## Au₃Pt [R3̄m, No. 166]
r2SCAN results
cell parameter a: 2.877 angstrom
c lattice constant: 28.31 angstrom
mass density: 19.30 g/cm^3
mean nearest-neighbour distance: 2.859 angstrom
mean separation ⟨d⟩ between gold and its 12 closest neighbors: 2.887 angstrom

## Al6N3P2As [Pm]
r2SCAN results
cell parameter a: 6.078 angstrom
b: 3.480 angstrom
c lattice constant: 8.466 angstrom
mass density: 3.161 g/cm^3
mean nearest-neighbour distance: 2.023 angstrom
angle β between the conventional lattice vectors a and c: 91.70 degrees